Calculated properties

amorphous In-Ga oxide (In:Ga = 1:1), O atom (neighbours Ga at 2.01 Å (which has 5 O), Ga at 2.02 Å (5 O), In at 2.22 Å (6 O), In at 2.25 Å (4 O); 4.38 Å from the defect) at an O vacancy holding one H (charge 0; as H on metal; the missing O was bonded to 1 In and 2 Ga; nearest metals In at 2.1 Å, Ga at 2.1 Å, Ga at 2.2 Å, Ga at 3.1 Å and In at 3.4 Å) by LAK on r2SCAN geometries (remark: not checked against measurements; a learned potential made the glass; this form is never the stable one in HSE06) → isotropic ¹⁷O hyperfine coupling -44.5 MHz, principal ¹⁷O hyperfine value (smallest in size) -34.3 MHz, principal ¹⁷O hyperfine value (middle in size) -34.6 MHz, principal ¹⁷O hyperfine value (largest in size) -64.7 MHz
amorphous InGaZnO4, O atom (neighbours Ga at 1.88 Å (which has 3 O), Zn at 1.97 Å (4 O), Zn at 2.03 Å (5 O), In at 2.20 Å (5 O); 3.29 Å from the defect) at an O vacancy holding one H (charge 0; as H on metal; the missing O was bonded to 1 In, 1 Ga and 2 Zn; nearest metals Zn at 2.0 Å, Zn at 2.0 Å, Ga at 2.5 Å, In at 2.6 Å and Ga at 3.3 Å) by DFT (r2SCAN) (remark: not checked against measurements; a learned potential made the glass; this form is never the stable one in HSE06) → isotropic ¹⁷O hyperfine coupling -55.8 MHz, principal ¹⁷O hyperfine value (smallest in size) -45.8 MHz, principal ¹⁷O hyperfine value (middle in size) -46.0 MHz, principal ¹⁷O hyperfine value (largest in size) -75.7 MHz
amorphous GaZnO_x (Ga/Zn = 2/1), O atom (neighbours Ga at 1.84 Å (which has 4 O), Ga at 1.91 Å (3 O), Zn at 1.98 Å (4 O); 2.77 Å from the defect) at an O vacancy holding one H (charge 0; as H on metal; the missing O was bonded to 2 Ga and 1 Zn; nearest metals Ga at 1.8 Å, Ga at 1.8 Å, Zn at 2.2 Å, Ga at 3.0 Å and Zn at 3.1 Å) by DFT (r2SCAN) (remark: not checked against measurements; a learned potential made the glass; this form is never the stable one in HSE06) → isotropic ¹⁷O hyperfine coupling -75.6 MHz, principal ¹⁷O hyperfine value (smallest in size) -65.1 MHz, principal ¹⁷O hyperfine value (middle in size) -65.3 MHz, principal ¹⁷O hyperfine value (largest in size) -96.4 MHz
am-Ga2O3, O atom (neighbours Ga at 1.84 Å (which has 4 O), Ga at 1.85 Å (4 O), Ga at 2.09 Å (4 O); 2.84 Å from the defect) at an O vacancy with one H 2.5 Å away (charge 0; as H on metal; the missing O was bonded to 3 Ga; the metals nearest to the vacant site are Ga at 1.8 Å, Ga at 1.8 Å, Ga at 2.5 Å, Ga at 3.1 Å and Ga at 3.4 Å) by DFT (r2SCAN) (remark: not checked against measurements; a learned potential made the glass; this form is never the stable one in HSE06) → isotropic ¹⁷O hyperfine coupling -93.0 MHz, principal ¹⁷O hyperfine value (smallest in size) -82.0 MHz, principal ¹⁷O hyperfine value (middle in size) -83.0 MHz, principal ¹⁷O hyperfine value (largest in size) -115 MHz
amorphous In-Ga-Zn oxide (In:Ga:Zn = 2:3:1), O atom (neighbours Ga at 1.92 Å (which has 4 O), Zn at 1.98 Å (4 O), In at 2.13 Å (5 O), Ga at 2.17 Å (5 O); 2.05 Å from the defect) at an O vacancy with one H 3.4 Å away (charge 0; as H on metal; the missing O was bonded to 2 In and 2 Ga; the metals nearest to the vacant site are In at 2.2 Å, In at 2.3 Å, Zn at 2.4 Å, In at 2.7 Å and Ga at 3.2 Å) by HSE06 on r2SCAN geometries (remark: not checked against measurements; a learned potential made the glass; this form is never the stable one in HSE06) → isotropic ¹⁷O hyperfine coupling -49.9 MHz, principal ¹⁷O hyperfine value (smallest in size) -43.7 MHz, principal ¹⁷O hyperfine value (middle in size) -44.3 MHz, principal ¹⁷O hyperfine value (largest in size) -61.7 MHz
non-crystalline In–Ga–Zn oxide with [In]:[Ga]:[Zn] = 4:2:3, O atom (neighbours Ga at 1.97 Å (which has 6 O), In at 2.10 Å (5 O), In at 2.11 Å (4 O); 3.18 Å from the defect) at an O vacancy with one H 3.1 Å away (charge 0; as H on metal; the missing O was bonded to 1 In, 1 Ga and 2 Zn; the metals nearest to the vacant site are Zn at 1.9 Å, In at 2.2 Å, In at 2.4 Å, Ga at 2.7 Å and Ga at 3.4 Å) by HSE06 on r2SCAN geometries (remark: not checked against measurements; a learned potential made the glass; it may ionize in a larger cell; this form is never the stable one in HSE06) → isotropic ¹⁷O hyperfine coupling -71.2 MHz, principal ¹⁷O hyperfine value (smallest in size) -61.0 MHz, principal ¹⁷O hyperfine value (middle in size) -61.4 MHz, principal ¹⁷O hyperfine value (largest in size) -91.1 MHz
amorphous Ga-Zn oxide (Ga:Zn = 1:1), O atom (neighbours Ga at 1.79 Å (which has 4 O), Zn at 1.96 Å (4 O), Zn at 1.98 Å (3 O); 2.68 Å from the defect) at an O vacancy holding one H (charge 0; as H on metal; the missing O was bonded to 1 Ga and 3 Zn; nearest metals Zn at 1.9 Å, Zn at 2.1 Å, Ga at 2.1 Å, Zn at 3.0 Å and Ga at 3.3 Å) by LAK on r2SCAN geometries (remark: not checked against measurements; a learned potential made the glass; the structure isn't a minimum in HSE06; it may ionize in a larger cell; this form is never the stable one in HSE06) → isotropic ¹⁷O hyperfine coupling -37.3 MHz, principal ¹⁷O hyperfine value (smallest in size) -33.0 MHz, principal ¹⁷O hyperfine value (middle in size) -33.4 MHz, principal ¹⁷O hyperfine value (largest in size) -45.6 MHz
non-crystalline In–Ga–Zn oxide with [In]:[Ga]:[Zn] = 1:1:2, O atom (neighbours Ga at 1.83 Å (which has 4 O), In at 2.03 Å (4 O), In at 2.14 Å (6 O); 4.2 Å from the defect) at an O vacancy holding one H (charge 0; as H on metal; the missing O was bonded to 1 In and 2 Zn; nearest metals Zn at 1.7 Å, Zn at 2.0 Å, In at 2.3 Å, Zn at 3.0 Å and Zn at 3.1 Å) by LAK on r2SCAN geometries (remark: not checked against measurements; a learned potential made the glass; this form is never the stable one in HSE06) → isotropic ¹⁷O hyperfine coupling -39.0 MHz, principal ¹⁷O hyperfine value (smallest in size) -28.0 MHz, principal ¹⁷O hyperfine value (middle in size) -28.4 MHz, principal ¹⁷O hyperfine value (largest in size) -60.6 MHz
amorphous InZnO_x (In/Zn = 1/5), O atom (neighbours Zn at 1.97 Å (which has 3 O), Zn at 1.97 Å (4 O), In at 2.21 Å (6 O), Zn at 2.23 Å (5 O); 3.24 Å from the defect) at an O vacancy with one H 2.1 Å away (charge 0; as H on metal; the missing O was bonded to 4 Zn; the metals nearest to the vacant site are Zn at 1.9 Å, Zn at 2.0 Å, Zn at 2.1 Å, Zn at 2.4 Å and Zn at 2.7 Å) by DFT (r2SCAN) (remark: not checked against measurements; a learned potential made the glass; it may ionize in a larger cell; this form is never the stable one in HSE06) → isotropic ¹⁷O hyperfine coupling -35.2 MHz, principal ¹⁷O hyperfine value (smallest in size) -29.4 MHz, principal ¹⁷O hyperfine value (middle in size) -29.5 MHz, principal ¹⁷O hyperfine value (largest in size) -46.7 MHz
non-crystalline In–Ga–Zn oxide with [In]:[Ga]:[Zn] = 3:1:1, O atom (neighbours Ga at 1.85 Å (which has 5 O), Zn at 2.06 Å (5 O), In at 2.11 Å (4 O), In at 2.20 Å (6 O); 3.53 Å from the defect) at an O vacancy holding one H (charge 0; as H on metal; the missing O was bonded to 3 In; nearest metals In at 2.0 Å, In at 2.1 Å, In at 2.1 Å, Ga at 3.5 Å and In at 3.8 Å) by DFT (r2SCAN) (remark: not checked against measurements; a learned potential made the glass; it may ionize in a larger cell; this form is never the stable one in HSE06) → isotropic ¹⁷O hyperfine coupling -101 MHz, principal ¹⁷O hyperfine value (smallest in size) -87.0 MHz, principal ¹⁷O hyperfine value (middle in size) -88.0 MHz, principal ¹⁷O hyperfine value (largest in size) -129 MHz
amorphous In-Ga oxide (In:Ga = 2:1), O atom (neighbours Ga at 1.90 Å (which has 4 O), In at 2.13 Å (5 O), In at 2.29 Å (6 O); 2.23 Å from the defect) at an O vacancy (charge +1; the missing O was bonded to 2 In and 1 Ga; nearest metals In at 2.0 Å, Ga at 2.0 Å, In at 2.0 Å, In at 3.5 Å and In at 3.9 Å) by HSE06 on r2SCAN geometries (remark: not checked against measurements; a learned potential made the glass; the structure isn't a minimum in HSE06; it may ionize in a larger cell; this form is never the stable one in HSE06) → isotropic ¹⁷O hyperfine coupling -49.5 MHz, principal ¹⁷O hyperfine value (smallest in size) -39.7 MHz, principal ¹⁷O hyperfine value (middle in size) -39.9 MHz, principal ¹⁷O hyperfine value (largest in size) -69.0 MHz
non-crystalline In–Ga–Zn oxide with [In]:[Ga]:[Zn] = 2:1:1, O atom (neighbours Ga at 1.89 Å (which has 3 O), In at 2.12 Å (5 O), In at 2.24 Å (6 O), In at 2.61 Å (6 O); 3.39 Å from the defect) at an O vacancy with one H 2.0 Å away (charge 0; as H on metal; the missing O was bonded to 1 In, 1 Ga and 1 Zn; the metals nearest to the vacant site are Ga at 1.7 Å, In at 2.3 Å, Zn at 2.6 Å, Zn at 2.9 Å and Ga at 3.4 Å) by LAK on r2SCAN geometries (remark: not checked against measurements; a learned potential made the glass; this form is never the stable one in HSE06) → isotropic ¹⁷O hyperfine coupling -22.7 MHz, principal ¹⁷O hyperfine value (smallest in size) -13.3 MHz, principal ¹⁷O hyperfine value (middle in size) -13.9 MHz, principal ¹⁷O hyperfine value (largest in size) -40.8 MHz